First-principles data

Zr3InN2 (P6_3/mmc), phosphorus substituting for nitrogen (P(N)), substituted fraction x = 1/12; PBEsol; density of states within about 0.4 eV of the Fermi energy: 0.455 states/eV per atom
Au7In3 (P-3c1), copper substituting for gold (Cu(Au)) (next to 7 Au and 3 In), substituted fraction x = 1/42; LDA; density of states within about 0.4 eV of the Fermi energy: 0.251 states/eV per atom
Pd4CuIn (C2/m), Pt substituting for Pd (next to 2 Cu, 3 In and 7 Pd), 1 in 24; HSE06; density of states within about 0.4 eV of the Fermi energy: 0.287 states/eV per atom
TiMnS4 (P2/m), iodine substituting for sulfur (I(S)) (next to 1 Mn and 2 Ti), substituted fraction x = 1/24; BEEF-vdW; density of states within about 0.4 eV of the Fermi energy: 0.423 states/eV per atom; spin polarisation in the vicinity of the Fermi level: -17.50 %; total spin magnetic moment of the cell: 17.61 Bohr magnetons; largest local magnetic moment (spin contribution): 2.913 Bohr magnetons
GeSiC (I41md), (110) surface, 3.6 Å film; r²SCAN+SOC; density of states within about 0.4 eV of the Fermi energy: 0.390 states/eV per atom
NbZn2Ga (P4/mmm), aluminum substituting for gallium (Al(Ga)), substituted fraction x = 1/8; HSE06; density of states within about 0.4 eV of the Fermi energy: 0.182 states/eV per atom
Sr8PtBi5 (I-4), neutral strontium-site vacancy (V(Sr)) (3-fold site), 28 atoms per supercell; r²SCAN; density of states within about 0.4 eV of the Fermi energy: 0.247 states/eV per atom
Heusler ScPd2Sn, tungsten substituting for scandium (W(Sc)), substituted fraction x = 1/8; AM05; density of states within about 0.4 eV of the Fermi energy: 0.474 states/eV per atom
ordered Ta0.4375Nb0.5625 (Pm-3m), neutral niobium-site vacancy (V(Nb)) (next to 8 Nb), 32 atoms per supercell; r²SCAN; density of states within about 0.4 eV of the Fermi energy: 1.178 states/eV per atom
PtTe (R-3m), calcium substituting for platinum (Ca(Pt)), Ca doping level: 3.85%; vdW-DF3-opt2; density of states within about 0.4 eV of the Fermi energy: 0.483 states/eV per atom
PuRh2Si2 (I4/mmm); r²SCAN (remark: not the ground state); density of states within about 0.4 eV of the Fermi energy: 0.824 states/eV per atom; spin polarisation in the vicinity of the Fermi level: 51.07 %; largest local magnetic moment (spin contribution): 4.944 Bohr magnetons
ScZr4 (C2/m), neutral Zr interstitial, 30-atom cell; r²SCAN; density of states within about 0.4 eV of the Fermi energy: 1.243 states/eV per atom
Pt3Cu4 (R3), Ni substituting for Cu (site 1 of 2), 1 in 16; SOGGA; density of states within about 0.4 eV of the Fermi energy: 0.780 states/eV per atom
CaCu2AlS4 (I-42m), Ga substituting for Al, 1 in 4; r²SCAN; density of states within about 0.4 eV of the Fermi energy: 0.359 states/eV per atom
ScPt2Zn (I4/mmm), neutral platinum-on-scandium antisite (Pt(Sc)), 32 atoms per supercell; r²SCAN; density of states within about 0.4 eV of the Fermi energy: 0.274 states/eV per atom
Y6Au5Sn (Cmmm), neutral interstitial yttrium (Y(i)), 36 atoms per supercell; r²SCAN+SOC; density of states within about 0.4 eV of the Fermi energy: 0.606 states/eV per atom
Fe9AlGa2 (P-3m1); WC; density of states within about 0.4 eV of the Fermi energy: 0.701 states/eV per atom; spin polarisation in the vicinity of the Fermi level: -20.13 %; largest local magnetic moment (spin contribution): 2.311 Bohr magnetons
Ta4Nb5 (P-3m1), hafnium substituting for tantalum (Hf(Ta)) (next to 8 Nb), substituted fraction x = 1/16; PBEsol; density of states within about 0.4 eV of the Fermi energy: 1.372 states/eV per atom
B1 niobium carbide, platinum substituting for niobium (Pt(Nb)), substituted fraction x = 1/27; HSE06; density of states within about 0.4 eV of the Fermi energy: 0.312 states/eV per atom
ordered PtSe1.5Te0.5 (P2/m), neutral selenium-site vacancy (V(Se)) (site 3 of 3), 24 atoms per supercell; rVV10; density of states within about 0.4 eV of the Fermi energy: 0.374 states/eV per atom
Mg4IrPtSn2 (P-6m2), manganese substituting for iridium (Mn(Ir)), substituted fraction x = 1/4; PBEsol; density of states within about 0.4 eV of the Fermi energy: 0.323 states/eV per atom; spin polarisation in the vicinity of the Fermi level: -28.59 %; largest local magnetic moment (spin contribution): 2.530 Bohr magnetons
MgZr2N3 (Pnma), zinc substituting for magnesium (Zn(Mg)), substituted fraction x = 1/8; r²SCAN; density of states within about 0.4 eV of the Fermi energy: 0.164 states/eV per atom
ScZrN2 (R-3m); r²SCAN+D3(BJ)-ATM; density of states within about 0.4 eV of the Fermi energy: 0.223 states/eV per atom
Sc4VRu5 (P4/mmm); HSE12; density of states within about 0.4 eV of the Fermi energy: 0.356 states/eV per atom